First-principles data

Cu(iPr-amd) adsorbed on Al-terminated θ-CuAl2(001) precovered with 16.4 H per nm², 1.83 nm² cell, iPr-amd: N,N'-diisopropylacetamidinate | rev-vdW-DF2 (remark: the surface itself rearranges; the layer rearranges into a higher form than its reference, and a lower one may exist; may include a further rebuilding of the surface) | sum of net atomic Bader charges over the adsorbate -0.56 e | work function shift upon adsorption -0.90 eV | ω_max of the adsorbate (harmonic) 3137 cm-1
SiHI2 adsorbed on the Si-terminated (10-12) face of NbSi2 after preadsorption of 7.8 CH3 species per nm², surface cell area 1.53 nm² | rev-vdW-DF2 (remark: the surface itself rearranges; the layer rearranges into a higher form than its reference, and a lower one may exist; an adsorbate has partly split; may include a further rebuilding of the surface) | sum of net atomic Bader charges over the adsorbate -0.85 e | work function shift upon adsorption 0.37 eV | ω_max of the adsorbate (harmonic) 1518 cm-1
Ni(cyclo[C(CHCH3)CHCHCHCH]) adsorbed on Ni-terminated δ-Ni2Si(100) (axes b < a < c) precovered with 15.3 Si per nm², surface cell area 1.05 nm² | rev-vdW-DF2 | sum of net atomic Bader charges over the adsorbate -0.94 e | work function shift upon adsorption -0.63 eV | ω_max of the adsorbate (harmonic) 3150 cm-1
NH3 adsorbed on Rh(111) precovered with 1.3 hfac per nm², 1.57 nm² cell, hfac: hexafluoroacetylacetonate | rev-vdW-DF2 | sum of net atomic Bader charges over the adsorbate 0.26 e | work function shift upon adsorption -0.33 eV | ω_max of the adsorbate (harmonic) 3426 cm-1
octafluorocyclobutane adsorbed on bare GaN(10-10), coverage 1.01 per nm², intact | r2SCAN+rVV10 | adsorbate charge state from Bader charge analysis (net charge, electron gain negative) -0.06 e | E_vac(after adsorption) − E_vac(before adsorption) -0.13 eV
Sc(acac)3 adsorbed on Al/Sc-terminated Al3Sc(111) precovered with 4.9 CH3 per nm², 2.03 nm² cell, acac: acetylacetonate | rev-vdW-DF2 | sum of net atomic Bader charges over the adsorbate -3.07 e | work function shift upon adsorption -0.60 eV | ω_max of the adsorbate (harmonic) 3112 cm-1
H2 on clean Cu(100), coverage 0.99 × 10¹⁴ cm⁻², molecular state | r2SCAN+rVV10 | adsorbate charge state from Bader charge analysis (net charge, electron gain negative) -0.01 e | Δφ upon adsorption -0.23 eV
RuCp2 adsorbed on bare Ge(111), with adatoms and rest atoms (2×2), coverage 0.60 × 10¹⁴ cm⁻², molecular state | r2SCAN+rVV10 | adsorbate charge state from Bader charge analysis (net charge, electron gain negative) 0.30 e | E_vac(after adsorption) − E_vac(before adsorption) -1.34 eV
Ir(C2H4)2Cp adsorbed on Ir(111) precovered with 7.4 O per nm², surface cell area 1.61 nm² | rev-vdW-DF2 | sum of net atomic Bader charges over the adsorbate 0.57 e | work function shift upon adsorption -1.74 eV | ω_max of the adsorbate (harmonic) 3163 cm-1
CN* on Al/Co-terminated CoAl(110) precovered with 4.4 N*/nm², surface cell area 0.91 nm² | rev-vdW-DF2 | sum of net atomic Bader charges over the adsorbate -1.44 e | work function shift upon adsorption 0.08 eV | ω_max of the adsorbate (harmonic) 1545 cm-1
CHCHCHCC adsorbed on Al/Cu-terminated η2-CuAl(001) (axes b < c < a) | rev-vdW-DF2 (remark: the surface itself rearranges) | sum of net atomic Bader charges over the adsorbate -3.19 e | work function shift on adsorption at 1 adsorbate per 1.23 nm² -0.04 eV | ω_max of the adsorbate (harmonic) 3015 cm-1
Si2H6 adsorbed on Si-terminated tetragonal WSi2(112) precovered with 8.0 Cl per nm², 1.24 nm² cell | rev-vdW-DF2 (remark: the surface itself rearranges; the layer has a lower arrangement that the search missed; may include a further rebuilding of the surface) | sum of net atomic Bader charges over the adsorbate 0.01 e | work function shift upon adsorption 0.02 eV | ω_max of the adsorbate (harmonic) 2172 cm-1
CH3OH adsorbed on Ru(0001) precovered with 3.1 Me-amd per nm², 1.59 nm² cell, Me-amd: N,N'-dimethylacetamidinate | rev-vdW-DF2 | sum of net atomic Bader charges over the adsorbate -0.02 e | work function shift upon adsorption 0.22 eV | ω_max of the adsorbate (harmonic) 3666 cm-1
CH2 adsorbed on Al-terminated D023-ZrAl3(110) | rev-vdW-DF2 | sum of net atomic Bader charges over the adsorbate -1.41 e | work function shift on adsorption at 1 adsorbate per 1.47 nm² 0.08 eV | ω_max of the adsorbate (harmonic) 2999 cm-1
AlCl3 adsorbed on Al-terminated γ-TiAl(110) precovered with 4.4 N(CH3)2 per nm², surface cell area 1.37 nm² | rev-vdW-DF2 (remark: the surface itself rearranges; the layer rearranges into a higher form than its reference, and a lower one may exist) | sum of net atomic Bader charges over the adsorbate -0.08 e | work function shift upon adsorption 0.63 eV | ω_max of the adsorbate (harmonic) 507 cm-1
SiH3Cl adsorbed on the Si-terminated (110) face of Mo3Si after preadsorption of 3.0 CO species per nm², surface cell area 1.35 nm² | rev-vdW-DF2 | sum of net atomic Bader charges over the adsorbate -0.40 e | work function shift upon adsorption 0.08 eV | ω_max of the adsorbate (harmonic) 2142 cm-1
Hf(cyclo[CCHCHCHCH])(N(CH3)2)3 adsorbed on Si-terminated HfSi(210) (axes b < c < a) | rev-vdW-DF2 (remark: an adsorbate's ring lies on the surface, and has nearly left its metal) | sum of net atomic Bader charges over the adsorbate -1.12 e | work function shift on adsorption at 1 adsorbate per 2.14 nm² -0.73 eV | ω_max of the adsorbate (harmonic) 3144 cm-1
adsorbed Ni(CH2CHCH) on NiAl(110) (mixed Al/Ni termination, Al(CH3) precoverage 6.4 nm⁻²), surface cell area 0.94 nm² | rev-vdW-DF2 (remark: the layer rearranges into a higher form than its reference, and a lower one may exist; an adsorbed state may be short-lived) | sum of net atomic Bader charges over the adsorbate -2.51 e | work function shift upon adsorption 0.14 eV
Ru(acac)2(CO)2 adsorbed on Al-terminated RuAl(100) precovered with 1.9 CH3CH(CH2)CH3 per nm², 1.61 nm² cell, acac: acetylacetonate | rev-vdW-DF2 | sum of net atomic Bader charges over the adsorbate -3.48 e | work function shift upon adsorption 0.21 eV | ω_max of the adsorbate (harmonic) 3071 cm-1
CF2 adsorbate on a clean amorphous Al2O3 substrate, coverage 0.90 × 10¹⁴ cm⁻², molecular state | r2SCAN+rVV10 (remark: one small patch, and a learned potential made the glass; at best metastable, as a reacted form is lower in r2SCAN+rVV10) | adsorbate charge state from Bader charge analysis (net charge, electron gain negative) -0.29 e | E_vac(after adsorption) − E_vac(before adsorption) 0.42 eV
XeF2-adsorbed slab of hydroxylated β-Ga2O3(010) with 5.8 terminal OH and 5.8 bridging OH per nm², coverage 0.73 × 10¹⁴ cm⁻², molecular state | r2SCAN+rVV10 (remark: at best metastable, as a reacted form is lower in r2SCAN+rVV10) | adsorbate charge state from Bader charge analysis (net charge, electron gain negative) 0.01 e | E_vac(after adsorption) − E_vac(before adsorption) 0.03 eV
CH3NHC/CoSi2(110) with mixed Co/Si termination | rev-vdW-DF2 | sum of net atomic Bader charges over the adsorbate -0.59 e | work function shift on adsorption at 1 adsorbate per 1.21 nm² -0.90 eV | ω_max of the adsorbate (harmonic) 3381 cm-1
EtOH adsorbed on AlN(0001), with OH on three in four of the top Al atoms and H2O on the rest, coverage 1.00 × 10¹⁴ cm⁻², molecular state | r2SCAN+rVV10 (remark: the slab has an unscreened polarization field; the surface is metastable, as it has a lower form) | adsorbate charge state from Bader charge analysis (net charge, electron gain negative) 0.00 e | E_vac(after adsorption) − E_vac(before adsorption) -0.37 eV
Zr(cyclo[C(CH2)CHCHCHCH])(CH3O)(MeCp)(CH3) adsorbed on Si-terminated ZrSi2(021) (axes c < a < b) | rev-vdW-DF2 | sum of net atomic Bader charges over the adsorbate -0.67 e | work function shift on adsorption at 1 adsorbate per 1.53 nm² -0.30 eV | ω_max of the adsorbate (harmonic) 3159 cm-1
HBr adsorbed on bare zinc-blende ZnS(110), coverage 0.82 per nm², intact | r2SCAN+rVV10 (remark: at best metastable, as a reacted form is lower in r2SCAN+rVV10) | adsorbate charge state from Bader charge analysis (net charge, electron gain negative) 0.05 e | E_vac(after adsorption) − E_vac(before adsorption) -0.42 eV
BH3 on the (110) surface of molybdenum precovered with 10.7 oxygen atoms per nm², surface cell area 1.12 nm² | rev-vdW-DF2 (remark: the layer rearranges into a higher form than its reference, and a lower one may exist; the layer has a lower arrangement that the search missed) | sum of net atomic Bader charges over the adsorbate -0.63 e | work function shift upon adsorption 0.22 eV
NH2 adsorbed on Si(111), with one F on each top Si atom, coverage 0.87 per nm², intact | r2SCAN+rVV10 (remark: an idealized termination; some Bader basins are ill defined) | adsorbate charge state from Bader charge analysis (net charge, electron gain negative) -0.76 e
pyridine adsorbed on bare GaP(110), coverage 0.80 per nm², intact | r2SCAN+rVV10 | adsorbate charge state from Bader charge analysis (net charge, electron gain negative) 0.08 e | E_vac(after adsorption) − E_vac(before adsorption) -1.18 eV
adsorbed AlCl3 on IrAl(110) (mixed Al/Ir termination, CH2CHCH2 precoverage 2.9 nm⁻²), surface cell area 1.02 nm² | rev-vdW-DF2 | sum of net atomic Bader charges over the adsorbate -0.07 e | work function shift upon adsorption 1.08 eV | ω_max of the adsorbate (harmonic) 447 cm-1
CF4 adsorbed on α-cristobalite SiO2(101) with 4.9 F per nm², coverage 0.61 × 10¹⁴ cm⁻², molecular state | r2SCAN+rVV10 | adsorbate charge state from Bader charge analysis (net charge, electron gain negative) -0.01 e | E_vac(after adsorption) − E_vac(before adsorption) -0.05 eV
adsorbed SiH3Cl on iPr-dad-precovered (0.6 nm⁻²) Ni/Si-terminated NiSi(111), 1.54 nm² cell, iPr-dad: 1,4-diisopropyl-1,4-diazabutadiene | rev-vdW-DF2 (remark: an adsorbed state may be short-lived) | sum of net atomic Bader charges over the adsorbate -0.06 e | work function shift upon adsorption 0.30 eV | ω_max of the adsorbate (harmonic) 2195 cm-1
CO2 adsorbed on hydroxylated m-HfO2(001), 7.6 bridging OH nm⁻², coverage 0.95 × 10¹⁴ cm⁻², molecular state | r2SCAN+rVV10 (remark: a bond of the surface opens) | adsorbate charge state from Bader charge analysis (net charge, electron gain negative) -0.22 e | E_vac(after adsorption) − E_vac(before adsorption) 0.64 eV